With r²SCAN, we obtain for rhombohedral PbSn(BO3)2 (R-3) a modulus of elasticity in shear of 50 GPa and an elastic modulus of 133 GPa.
Calculations on Ni2CuAl (Pmma) with r²SCAN yield a modulus of elasticity in shear of 93 GPa and an elastic modulus of 240 GPa.
With r²SCAN, we obtain for fergusonite LuNbO4 (C2/c) a modulus of elasticity in shear of 65 GPa and an elastic modulus of 172 GPa.
With r2SCAN+rVV10, we obtain for trigonal B3C2N5 (P3m1) a modulus of elasticity in shear of 155 GPa and an elastic modulus of 374 GPa.
Calculations on orthorhombic Sc2Hf3 (Cmcm) with GGA-PBEsol yield a modulus of elasticity in shear of 51 GPa and an elastic modulus of 128 GPa.
Calculations on tetragonal Ba4AcAsS4 (I4/m) with r2SCAN+rVV10 yield a modulus of elasticity in shear of 28 GPa and an elastic modulus of 71 GPa.
Calculations on tetragonal MnSiAsSe (I4/m) with r²SCAN yield a modulus of elasticity in shear of 8 GPa and an elastic modulus of 22 GPa.
With r²SCAN, we obtain for rhombohedral SrLa6ThZr6N14 (R-3) a modulus of elasticity in shear of 104 GPa and an elastic modulus of 260 GPa.